First-principles data

Calculations on ThCoGa$_{4}$ (space group Cmcm) with r²SCAN+rVV10 yield an E$_{form}$ of -0.48 eV per atom.
Calculations on lithium magnesium germanate (space group Pnma) with DFT-r2SCAN yield an E$_{form}$ of -2.36 eV per atom.